At the r2SCAN on r2SCAN+rVV10 geometries level, a surface O atom (bonded to H and Si, and to Si of the adsorbate; donating an H bond to O; level with the adsorbate-free surface's top heavy atom) beside intact adsorbed SiF2 on α-cristobalite SiO2 (101) with silanol number α_OH = 4.9 nm⁻² (single silanols) (surface concentration Γ = 0.61 nm⁻²) (remark: at best metastable, as a reacted form is lower) shows an O Bader charge (ground state) of -1.52 e and a q_Bader(O) with the core hole (hole charge included) of -0.93 e.